Computed values

formula  symmetry  case  method  remark  hole effective mass (harmonic mean over directions) [m₀]
cubic CsPbF3  Pm-3m  +1.5% uniaxial strain along [001]  DFT-LDA  -  0.329
LuYbAl2O6  P-3m1, trigonal  -  DFT (PBEsol)  4f levels left out  1.087